Relaxed structures from a DFT study of a free-standing (101) film of 6 cation layers cut from anatase (I41/amd) TiO2; 2×1 cell, bare, doped with 1 Be for Ti and 1 O vacancy per 39 Å² cell

They can include metastable forms, forms that only their symmetry keeps from distorting, and reference structures, such as a clean host or a free molecule. Many lattices were held, and may come from another functional. Learned potentials proposed many of the starting structures, and made any amorphous part.

A film (1 Be, 47 O and 23 Ti atoms), relaxed in r2SCAN+rVV10:
71
Lattice="7.5494 0 0 1.8873 5.1251 0 0 0 33.8" pbc="T T F"
O 3.793 3.134 6.99
O 7.568 3.133 6.991
O 3.792 0.12 7.639
O 7.567 0.12 7.64
Ti 3.792 4.733 7.853
Ti 7.566 4.733 7.852
O 1.905 1.571 8.395
O 5.68 1.571 8.394
Ti 3.793 1.955 8.406
Ti 7.567 1.954 8.408
O 3.792 3.797 9.36
O 7.566 3.798 9.36
O 3.794 1.551 10.448
O 7.567 1.551 10.449
Ti 3.794 3.3 11.29
Ti 7.567 3.3 11.285
O 1.905 3.707 11.37
O 5.681 3.706 11.372
O 1.905 0.074 11.922
O 5.68 0.075 11.924
Ti 3.793 0.446 12.014
Ti 7.567 0.44 12.018
O 3.79 2.261 12.831
O 7.569 2.261 12.831
O 3.79 0.074 13.968
O 7.569 0.073 13.972
Ti 7.564 1.877 14.741
Ti 3.793 1.875 14.757
O 1.903 2.264 14.87
O 5.679 2.265 14.862
O 3.791 3.743 15.439
O 7.566 3.746 15.428
Ti 5.68 4.123 15.55
Ti 1.903 4.109 15.563
O 3.793 0.822 16.323
O 7.561 0.824 16.325
O 1.895 3.774 17.489
O 5.689 3.772 17.475
Ti 7.561 0.478 18.215
Ti 3.792 0.468 18.253
O 5.68 0.844 18.38
O 1.899 0.864 18.355
O 3.79 2.325 18.936
O 7.566 2.33 18.956
Ti 1.904 2.684 19.099
Ti 5.675 2.715 19.063
O 1.946 4.538 19.826
O 5.629 4.539 19.824
O 1.919 2.366 21.025
O 5.668 2.374 20.969
Ti 1.887 4.227 21.687
Ti 5.692 4.187 21.78
O 7.562 4.607 21.792
O 3.783 4.567 21.97
O 3.78 0.932 22.459
O 7.571 0.925 22.464
Ti 5.682 1.341 22.553
Ti 1.906 1.272 22.661
O 5.735 3.109 23.32
O 1.767 3.175 23.332
O 5.651 0.849 24.426
O 1.995 1.004 24.648
Ti 1.903 2.93 25.126
O 3.766 3.283 25.196
Ti 5.675 2.66 25.409
O 7.51 2.947 25.43
Be 4.255 4.786 25.362
O 5.642 4.526 26.037
Ti 7.504 5.015 25.962
O 1.702 4.461 26.175
O 5.523 1.515 26.81

A film (1 Be, 47 O and 23 Ti atoms), relaxed in r2SCAN+rVV10:
71
Lattice="7.5494 0 0 1.8873 5.1251 0 0 0 33.8" pbc="T T F"
O 3.792 3.124 6.979
O 7.566 3.124 6.98
O 3.791 0.111 7.628
O 7.566 0.111 7.628
Ti 3.79 4.724 7.841
Ti 7.566 4.724 7.843
O 1.904 1.562 8.383
O 5.679 1.562 8.385
Ti 3.792 1.945 8.395
Ti 7.566 1.946 8.397
O 3.79 3.789 9.348
O 7.566 3.788 9.349
O 3.791 1.542 10.437
O 7.567 1.542 10.438
Ti 3.79 3.293 11.273
Ti 7.568 3.289 11.279
O 1.904 3.697 11.362
O 5.678 3.698 11.359
O 1.904 0.065 11.913
O 5.679 0.065 11.912
Ti 3.792 0.432 12.003
Ti 7.565 0.436 12.008
O 3.793 2.252 12.818
O 7.564 2.251 12.821
O 3.793 0.064 13.958
O 7.563 0.064 13.959
Ti 3.786 1.872 14.727
Ti 7.569 1.862 14.748
O 1.904 2.256 14.851
O 5.677 2.254 14.857
O 3.79 3.735 15.417
O 7.566 3.735 15.427
Ti 1.903 4.112 15.549
Ti 5.678 4.1 15.54
O 3.782 0.816 16.311
O 7.573 0.812 16.315
O 1.909 3.76 17.472
O 5.671 3.764 17.469
Ti 7.572 0.45 18.249
Ti 3.78 0.477 18.197
O 5.675 0.855 18.336
O 1.906 0.834 18.374
O 3.787 2.321 18.934
O 7.568 2.314 18.937
Ti 1.898 2.709 19.081
Ti 5.681 2.671 19.056
O 1.867 4.531 19.818
O 5.72 4.528 19.806
O 5.668 2.343 20.985
O 1.906 2.376 20.988
Ti 5.646 4.217 21.654
Ti 1.927 4.169 21.795
O 3.795 4.596 21.798
O 7.561 4.546 21.925
O 7.559 0.932 22.431
O 3.793 0.897 22.464
Ti 5.696 1.244 22.575
Ti 1.917 1.338 22.605
O 5.598 3.124 23.289
O 1.988 3.131 23.353
O 1.817 0.864 24.423
O 5.709 0.945 24.617
Ti 5.628 2.802 25.058
O 7.545 3.264 25.256
O 3.855 2.99 25.434
Be 7.134 4.788 25.385
Ti 1.875 2.85 25.484
O 5.683 4.611 25.945
Ti 3.804 5.104 25.974
O 2.076 4.491 26.268
O 1.878 1.595 26.821

A film (1 Be, 47 O and 23 Ti atoms), relaxed in r2SCAN+rVV10:
71
Lattice="7.5494 0 0 1.8873 5.1251 0 0 0 33.7" pbc="T T F"
O 3.763 3.035 6.987
O 7.536 3.032 6.994
O 3.762 0.019 7.642
O 7.536 0.019 7.643
Ti 3.76 4.634 7.85
Ti 7.537 4.631 7.856
O 1.874 1.471 8.391
O 5.649 1.472 8.393
Ti 3.762 1.854 8.401
Ti 7.536 1.854 8.413
O 3.757 3.697 9.356
O 7.539 3.696 9.363
O 3.762 1.451 10.439
O 7.537 1.448 10.453
Ti 3.759 3.206 11.281
Ti 7.538 3.19 11.289
O 1.873 3.603 11.377
O 5.649 3.606 11.363
O 3.76 5.098 11.917
O 7.537 5.098 11.922
Ti 3.765 0.342 11.995
Ti 7.533 0.338 12.033
O 3.759 2.16 12.821
O 7.533 2.156 12.836
O 5.647 5.096 13.946
O 1.876 5.095 13.984
Ti 3.75 1.789 14.733
Ti 7.54 1.756 14.756
O 1.868 2.167 14.864
O 5.648 2.155 14.86
O 3.756 3.636 15.435
O 7.538 3.647 15.423
Ti 5.653 4.014 15.504
Ti 1.866 4.006 15.605
O 3.72 0.719 16.294
O 7.558 0.718 16.346
O 5.68 3.672 17.429
O 1.849 3.66 17.525
Ti 3.742 0.425 18.199
Ti 7.528 0.35 18.264
O 5.648 0.803 18.302
O 1.852 0.753 18.433
O 3.743 2.259 18.889
Ti 5.65 2.639 18.974
O 7.536 2.207 19.094
Ti 1.864 2.602 19.216
O 5.671 4.461 19.733
O 1.767 4.429 19.851
O 5.454 2.356 20.95
O 2.135 2.345 21.189
Ti 5.598 4.086 21.647
Ti 2.091 4.172 21.797
O 7.257 4.882 21.848
O 3.921 4.808 21.883
O 7.636 1.076 22.201
Be 1.67 1.249 22.367
Ti 5.944 1.377 22.506
O 5.751 3.171 23.28
O 1.706 3.681 23.4
O 1.986 1.211 24.019
O 5.546 0.985 24.332
Ti 1.879 2.942 25.184
O 3.77 3.281 25.189
Ti 5.634 2.858 25.31
O 7.516 3.221 25.441
Ti 1.895 0.155 25.514
Ti 5.634 0.062 25.855
O 5.616 4.719 25.938
O 1.894 4.784 25.902
O 1.913 1.632 26.504
O 5.595 1.661 26.713

A film (1 Be, 47 O and 23 Ti atoms), relaxed in r2SCAN+rVV10:
71
Lattice="7.5494 0 0 1.8873 5.1251 0 0 0 33.7" pbc="T T F"
O 3.777 3.086 6.983
O 7.553 3.09 6.976
O 3.777 0.073 7.633
O 7.552 0.074 7.629
Ti 3.777 4.686 7.844
Ti 7.551 4.689 7.841
O 1.89 1.526 8.382
O 5.665 1.526 8.381
Ti 3.777 1.908 8.402
Ti 7.553 1.909 8.39
O 7.549 3.751 9.346
O 3.779 3.751 9.351
O 3.778 1.503 10.443
O 7.553 1.504 10.429
Ti 3.779 3.242 11.275
Ti 7.55 3.259 11.272
O 1.891 3.658 11.355
O 5.663 3.656 11.365
O 1.891 0.027 11.911
O 5.664 0.025 11.907
Ti 3.774 0.389 12.027
Ti 7.556 0.396 11.984
O 3.777 2.211 12.826
O 7.547 2.213 12.812
O 7.55 0.024 13.938
O 3.779 0.025 13.975
Ti 3.779 1.808 14.737
Ti 7.54 1.84 14.727
O 1.888 2.208 14.848
O 5.658 2.217 14.861
O 3.778 3.7 15.415
O 7.546 3.688 15.423
Ti 1.894 4.067 15.493
Ti 5.655 4.05 15.609
O 3.792 0.776 16.337
O 7.515 0.769 16.291
O 1.913 3.716 17.42
O 5.648 3.723 17.516
Ti 3.771 0.394 18.229
Ti 7.534 0.464 18.198
O 1.885 0.83 18.304
O 5.642 0.797 18.416
O 7.538 2.292 18.902
O 3.773 2.262 19.041
Ti 1.891 2.678 18.958
Ti 5.646 2.611 19.248
O 1.885 4.492 19.735
O 5.57 4.486 19.87
O 1.795 2.361 20.946
O 5.826 2.343 21.115
Ti 1.826 4.084 21.641
Ti 5.888 4.256 21.739
O 7.643 4.561 21.865
O 3.466 4.944 21.852
O 3.885 1.041 22.37
Ti 2.157 1.398 22.539
Be 5.266 1.854 22.629
O 2.006 3.184 23.301
O 5.319 3.376 23.264
O 5.824 1.15 24.063
O 1.677 0.994 24.347
Ti 5.648 2.947 25.172
O 7.523 3.304 25.153
Ti 1.847 2.865 25.321
O 3.719 3.232 25.447
Ti 5.669 0.165 25.554
O 5.646 4.806 25.822
Ti 1.822 0.068 25.859
O 1.818 4.705 26.014
O 5.657 1.685 26.516
O 1.815 1.665 26.724

A film (1 Be, 47 O and 23 Ti atoms), relaxed in r2SCAN+rVV10:
71
Lattice="7.5494 0 0 1.8873 5.1251 0 0 0 33.7" pbc="T T F"
O 3.796 3.09 6.997
O 7.569 3.09 7
O 3.795 0.075 7.65
O 7.57 0.075 7.65
Ti 3.794 4.69 7.861
Ti 7.57 4.689 7.864
O 1.908 1.528 8.399
O 5.683 1.527 8.402
Ti 3.796 1.911 8.412
Ti 7.57 1.912 8.415
O 3.793 3.752 9.367
O 7.571 3.75 9.369
O 3.794 1.504 10.451
O 7.572 1.503 10.457
Ti 7.571 3.248 11.299
Ti 3.796 3.255 11.293
O 1.909 3.657 11.382
O 5.684 3.658 11.376
O 1.909 0.026 11.931
O 5.683 0.027 11.924
Ti 3.798 0.396 12.013
Ti 7.569 0.395 12.024
O 3.799 2.21 12.833
O 7.568 2.209 12.842
O 0.013 0.017 13.975
O 3.805 0.022 13.97
Ti 3.797 1.832 14.752
Ti 7.572 1.815 14.765
O 1.907 2.211 14.864
O 5.687 2.214 14.875
O 3.797 3.695 15.427
O 7.571 3.688 15.451
Ti 5.686 4.073 15.546
Ti 1.908 4.06 15.562
O 3.788 0.782 16.322
O 7.583 0.75 16.333
O 1.921 3.682 17.492
O 5.669 3.738 17.479
Ti 3.791 0.466 18.244
Ti 7.577 0.4 18.261
O 5.69 0.845 18.342
O 1.906 0.805 18.391
O 3.792 2.279 19.043
O 7.578 2.275 18.955
Ti 5.699 2.684 19.041
Ti 1.888 2.67 19.113
O 1.893 4.449 19.807
O 5.724 4.54 19.799
O 5.797 2.457 20.979
O 1.77 2.281 21.215
Ti 5.616 4.293 21.726
Ti 1.919 4.006 21.806
O 3.755 4.722 21.804
O 7.7 4.867 21.838
Be 2.106 1.134 22.399
O 3.725 1.053 22.401
Ti 5.441 1.433 22.505
O 5.694 3.274 23.273
O 1.895 3.693 23.506
O 1.7 1.177 24.013
O 5.9 1.063 24.315
Ti 1.874 2.895 25.246
Ti 5.674 2.892 25.309
O 3.799 3.216 25.289
Ti 1.851 0.101 25.484
O 7.55 3.236 25.49
O 5.665 4.789 25.74
Ti 5.708 0.094 25.825
O 1.916 4.717 26.021
O 1.949 1.542 26.514
O 5.599 1.66 26.703

A film (1 Be, 47 O and 23 Ti atoms), relaxed in r2SCAN+rVV10:
71
Lattice="7.5494 0 0 1.8873 5.1251 0 0 0 33.7" pbc="T T F"
O 3.812 3.032 7.013
O 7.588 3.041 6.995
O 0.038 0.024 7.647
O 3.811 0.023 7.658
Ti 3.814 4.633 7.865
Ti 7.584 4.64 7.857
O 1.925 1.475 8.408
O 5.699 1.475 8.402
Ti 3.81 1.857 8.438
Ti 7.588 1.857 8.407
O 3.813 3.704 9.377
O 7.581 3.704 9.365
O 7.584 1.456 10.439
O 3.816 1.46 10.481
Ti 3.815 3.182 11.294
Ti 7.577 3.223 11.284
O 1.924 3.604 11.376
O 5.694 3.616 11.39
O 3.814 5.115 11.928
O 7.583 5.096 11.937
Ti 7.595 0.346 11.981
Ti 3.803 0.329 12.101
O 7.549 2.163 12.818
O 3.832 2.176 12.87
O 1.949 5.098 13.93
O 5.686 5.112 14.029
Ti 7.573 1.834 14.721
Ti 3.81 1.754 14.758
O 1.925 2.201 14.824
O 5.68 2.167 14.946
O 7.576 3.668 15.417
Ti 1.932 4.048 15.466
O 3.812 3.64 15.561
Ti 5.684 3.975 15.778
O 7.587 0.742 16.247
O 3.721 0.733 16.397
O 1.829 3.734 17.465
O 5.867 3.712 17.639
Ti 7.523 0.338 18.134
Ti 4.046 0.515 18.254
O 5.798 0.84 18.39
O 1.611 1.196 18.373
O 3.913 2.408 18.908
Ti 2.178 2.763 19.086
Be 5.289 3.21 19.186
O 2.029 4.586 19.798
O 5.346 4.745 19.766
O 5.779 2.562 20.707
O 1.709 2.443 20.89
Ti 5.653 4.35 21.645
Ti 1.846 4.287 21.739
O 7.519 4.721 21.658
O 3.737 4.632 21.903
O 3.748 1.112 22.203
Ti 5.656 1.525 22.234
O 7.507 1.014 22.35
Ti 1.848 1.396 22.439
O 5.664 3.19 23.164
O 1.818 3.172 23.26
O 5.586 0.937 24.249
O 1.892 0.935 24.338
Ti 5.62 2.743 25.225
Ti 1.849 2.771 25.299
O 7.508 3.14 25.262
O 3.738 3.152 25.264
Ti 7.498 5.112 25.742
Ti 3.75 5.107 25.836
O 1.849 4.609 26.008
O 5.624 4.595 26.006
O 5.624 1.577 26.632
O 1.846 1.582 26.705

A film (1 Be, 47 O and 23 Ti atoms), relaxed in r2SCAN+rVV10:
71
Lattice="7.5494 0 0 1.8873 5.1251 0 0 0 33.8" pbc="T T F"
O 3.729 3.165 6.984
O 7.507 3.164 6.982
O 3.729 0.15 7.632
O 7.506 0.151 7.634
Ti 3.731 4.764 7.85
Ti 7.505 4.763 7.845
O 1.844 1.601 8.391
O 5.617 1.602 8.384
Ti 3.731 1.986 8.397
Ti 7.505 1.985 8.4
O 3.734 3.823 9.355
O 7.504 3.829 9.352
O 3.733 1.578 10.448
O 7.502 1.58 10.435
Ti 3.734 3.333 11.286
Ti 7.506 3.324 11.283
O 1.846 3.733 11.363
O 5.62 3.739 11.368
O 1.847 0.105 11.913
O 5.616 0.102 11.924
Ti 3.733 0.478 12.006
Ti 7.504 0.471 12.005
O 3.746 2.29 12.833
O 7.506 2.284 12.817
O 7.513 0.093 13.945
O 3.712 0.106 13.985
Ti 7.511 1.862 14.744
Ti 3.741 1.913 14.755
O 1.853 2.269 14.851
O 5.628 2.29 14.869
O 7.5 3.772 15.363
O 3.743 3.76 15.472
Ti 1.834 4.11 15.544
Ti 5.648 4.145 15.539
O 7.525 0.824 16.306
O 3.798 0.868 16.355
O 1.692 3.725 17.424
O 5.689 3.837 17.512
Ti 7.529 0.202 18.171
Ti 3.512 0.552 18.228
O 1.776 0.758 18.304
O 5.941 1.162 18.508
O 3.668 2.405 18.982
Ti 5.428 2.816 19.077
Be 2.383 2.989 19.639
O 5.66 4.639 19.837
O 2.016 4.487 19.89
O 1.86 2.357 20.949
O 5.78 2.454 20.953
Ti 1.882 4.253 21.821
Ti 5.687 4.273 21.781
O 3.814 4.586 21.934
O 7.577 4.628 21.877
O 3.817 1.017 22.392
O 7.573 0.959 22.469
Ti 1.913 1.381 22.497
Ti 5.698 1.415 22.521
O 1.9 3.11 23.351
O 5.705 3.138 23.352
O 5.669 0.883 24.439
O 1.948 0.878 24.451
Ti 1.918 2.713 25.4
Ti 5.691 2.719 25.404
O 3.804 3.104 25.408
O 7.578 3.1 25.409
Ti 7.577 5.064 25.944
Ti 3.808 5.067 25.95
O 1.915 4.559 26.148
O 5.694 4.549 26.176
O 1.91 1.543 26.818
O 5.695 1.537 26.813

A film (1 Be, 47 O and 23 Ti atoms), relaxed in r2SCAN+rVV10:
71
Lattice="7.5494 0 0 1.8873 5.1251 0 0 0 33.7" pbc="T T F"
O 3.789 3.017 7.005
O 7.559 3.01 7.024
O 0.01 0 7.667
O 3.787 0.002 7.658
Ti 3.783 4.617 7.865
Ti 7.562 4.611 7.879
O 1.897 1.453 8.412
O 5.674 1.452 8.422
Ti 3.786 1.834 8.419
Ti 7.559 1.835 8.448
O 3.78 3.684 9.373
O 7.561 3.679 9.389
O 3.783 1.436 10.448
O 7.565 1.437 10.494
Ti 3.775 3.204 11.29
Ti 7.564 3.165 11.312
O 1.892 3.599 11.399
O 5.671 3.586 11.387
O 7.562 5.094 11.939
Ti 3.792 0.326 11.996
O 3.78 5.077 11.953
Ti 7.551 0.317 12.103
O 3.741 2.147 12.821
O 7.579 2.153 12.881
O 5.709 5.091 13.941
O 1.875 5.088 14.048
Ti 3.767 1.831 14.724
Ti 7.549 1.749 14.79
O 5.671 2.208 14.829
O 1.873 2.165 14.956
O 3.768 3.671 15.403
Ti 5.675 4.047 15.491
O 7.561 3.624 15.614
Ti 1.888 3.996 15.751
O 3.781 0.751 16.245
O 7.449 0.715 16.388
O 5.5 3.776 17.468
O 2.175 3.748 17.706
Ti 3.736 0.388 18.149
Ti 0.261 0.474 18.29
O 2.063 1.111 18.445
O 5.362 1.208 18.353
O 7.661 2.476 18.756
Be 1.684 2.673 18.962
Ti 5.962 2.791 19.06
O 5.775 4.612 19.778
O 9.192 5.05 19.855
O 1.973 2.632 20.644
O 5.555 2.47 20.875
Ti 1.882 4.377 21.604
Ti 5.63 4.315 21.737
O 3.757 4.743 21.658
O 7.523 4.664 21.891
Ti 1.889 1.553 22.215
O 3.745 1.062 22.287
O 7.542 1.137 22.271
Ti 5.652 1.423 22.431
O 1.905 3.201 23.137
O 5.597 3.205 23.25
O 1.869 0.956 24.224
O 5.629 0.962 24.328
Ti 1.86 2.768 25.195
O 7.523 3.173 25.237
Ti 5.634 2.791 25.294
O 3.746 3.163 25.254
Ti 1.854 0.013 25.721
Ti 5.644 0 25.819
O 1.86 4.625 25.962
O 5.635 4.624 26.014
O 1.848 1.603 26.607
O 5.647 1.599 26.695
